Crystal & Case & Method & Average Cu–N(amino) bond distance [Å] & Mean Cu–O(aqua) distance [Å] & Number of solute–outer water hydrogen bonds with the solute as donor & Number of HOH···solute hydrogen bonds from the outer waters \\
\hline
aqueous species Cu(C2H7NO)(H2O)⁺ & linear, singlet, ligand bound by 1 amine N, protonated at alcohol O; ligand, in any protonation state: ethanolamine & B3LYP-D4/C-PCM with 12 explicit outer waters & 1.920 & 1.909 & 4 & 3 \\